Simulation summary

With SevenNet-0 (machine-learned potential), we obtain for BaO6Pb2Sr (space group Imm2) an E_form of -1.75 eV per atom.
Calculations on the (11-20) surface of TiAlO3 (space group R3c) (7.4 Å film) with PBEsol yield a mean distance to the closest neighbouring atom of 1.859 Å, a geometric slab thickness excluding atomic radii of 6.698 Å and a closest atom–atom distance of 1.788 Å.